When Ti5Al2 (C2/m, #12) is calculated with DFT (PBEsol), the density of states within about 0.2 eV of the Fermi energy is 1.043 states/eV per atom, the VRH shear modulus G is 62.08 GPa, the Hill-averaged Young's modulus is 158.5 GPa, the νH is 0.277, the longitudinal sound speed in the polycrystalline material is 6.833 km s⁻¹ and the polycrystalline transverse sound velocity is 3.796 km s⁻¹.